Computed values

ZnSnSbP in No. 9
functional: r2SCAN
electron-phonon coupling λ with 0.1 holes per atom in r2SCAN: 0.40
logarithmic mean energy of the phonons that couple with 0.1 holes per atom in r2SCAN: 11.8 meV
superconducting temperature by anisotropic theory with 0.1 holes per atom in r2SCAN: 0.5 K
superconducting temperature with 0.1 holes per atom in r2SCAN: 0.5 K

MgZnSi2P4 in No. 7
functional: r2SCAN
electron-phonon coupling λ with 0.1 holes per atom in r2SCAN: 0.74
logarithmic mean energy of the phonons that couple with 0.1 holes per atom in r2SCAN: 18.8 meV
superconducting temperature by anisotropic theory with 0.1 holes per atom in r2SCAN: 8.9 K
superconducting temperature with 0.1 holes per atom in r2SCAN: 8.0 K

wurtzite-stannite Ag2HgSnS4
functional: r2SCAN
electron-phonon coupling λ with 0.1 holes per atom in r2SCAN: 0.43
logarithmic mean energy of the phonons that couple with 0.1 holes per atom in r2SCAN: 6.8 meV
superconducting temperature by anisotropic theory with 0.1 holes per atom in r2SCAN: 0.4 K
superconducting temperature with 0.1 holes per atom in r2SCAN: 0.3 K